Simulation summary

an O vacancy with added H near the interface of SiO2 on the polar faces of GaN, 1.2 Å into the amorphous SiO2 from interface 1, the Ga face, (0001), of GaN against SiO2 by HSE06 (remark: one site in one model; includes a wider rearrangement of the stack; not checked against measurements) → binding energy Eb referenced to an isolated H atom, positive for a bound state, with the defect charge unchanged at +1 3.47 eV, H binding energy Eb (free-atom reference, positive if bound, EF at the GaN CBM) 2.93 eV
monoclinic HfO2 (P2_1/c, no. 14), Sc-on-Hf substitution neighboring a W-on-Hf substitution (Sc_Hf–W_Hf), charge 0, spin 1/2, about C1 symmetry, nucleus: O with 1 W at 1.92 Å and 2 Hf at 2.15 to 2.18 Å, 1.92 Å from the atom with the most spin by PBEsol on HSE06 geometries → ¹⁷O Fermi contact term 3.35 MHz, ¹⁷O anisotropic HFCC A_aniso (A∥ = A_iso + 2A_aniso) -5.34 MHz, site spin magnetisation (Voronoi-cell integration) 0.036 electrons
ZrSiO4 (I41/amd), La on Zr's site next to La on Zr's site, charge -1, spin 1/2, about Cs symmetry, nucleus: O with 1 Si at 1.61 Å, 1 Zr at 2.09 Å and 1 La at 2.49 Å, 4.53 Å from the atom with the most spin by r2SCAN on HSE06 geometries (remark: in a test radical the isotropic part was over 25% off the all-electron value) → ¹⁷O Fermi contact term -7.88 MHz, ¹⁷O anisotropic HFCC A_aniso (A∥ = A_iso + 2A_aniso) -11.7 MHz
surface reaction HI(ads) → H(ads) + I(ads) on tetragonal MoSi2(112) (Si-terminated, O precoverage 14.5 nm⁻²), simulation cell of 1.24 nm² in the surface plane by RPBE//rev-vdW-DF2 (remark: the surface itself rearranges; the layer rearranges into a lower form than its reference; the layer has a lower arrangement that the search missed; may include a further rebuilding of the surface) → reverse Ea relative to isolated adsorbed products 2.74 eV